r2SCAN predicts that Tm3Ni7B2 (P63/mmc) has a reflectance (450 nm) of 53 %, a reflectance (550 nm) of 56 %, a reflectance (633 nm) of 60 % and a reflectance (650 nm) of 60 %.
r2SCAN gives monoclinic Mo2LaSbO9 (C2/c, No. 15) a field gradient Vzz (Sb) of -40.2 ×10²¹ V/m², a field gradient's asymmetry (Sb) of 0.06, a quadrupole coupling size (Sb) of 528 MHz and a highest NQR line (Sb) of 158 MHz.
r2SCAN+rVV10 predicts that monoclinic Y5ZrSb6 (yttrium zirconium antimonide) (C2/m, No. 12) has a plasma frequency of 2.98 eV, a rms Fermi velocity of 6.59 ×10⁵ m/s, a resistivity times mean free path of 37.2 ×10⁻¹⁶ Ω m², a lowest plasma frequency of 2.90 eV, a highest plasma frequency of 3.08 eV and a resistivity times mean free path along best axis of 34.5 ×10⁻¹⁶ Ω m².
r2SCAN+rVV10 gives hexagonal Mo3Se2S4 (P-6m2, No. 187) an electron mass (in the ab plane) of 0.44 m_e.
r2SCAN predicts that orthorhombic intermetallic LaZrCu10 (Pmmm, No. 47) has a mean Bader charge (La) of 1.46 e, a mean Bader charge (Zr) of 1.67 e and a mean Bader charge (Cu) of -0.31 e.
r2SCAN predicts that trigonal ordered K1.5Na0.5OsO4 (P-3m1, No. 164) has a formation energy of -1.50 eV per atom.
r2SCAN+rVV10 predicts that monoclinic CrAgP2Se6 (C2, No. 5) has a field gradient Vzz (Ag) of -1.37 ×10²¹ V/m², a field gradient's asymmetry (Ag) of 0.47, a field gradient Vzz (Cr) of -0.22 ×10²¹ V/m², a field gradient's asymmetry (Cr) of 0.17, a quadrupole coupling size (Cr) of 0.780 MHz and a highest NQR line (Cr) of 0.392 MHz.
r2SCAN gives tetragonal intermetallic V2MnNi9 (P4/mmm, No. 123) (remark: metallic, and in good metals electrons carry most of the heat) a bulk over shear modulus of 2.02, a longitudinal sound speed of 6.48 km/s, a transverse sound speed of 3.54 km/s, a mean sound speed of 3.95 km/s, a Debye temperature of 529 K and a minimum lattice thermal conductivity of 1.5 W/(m K).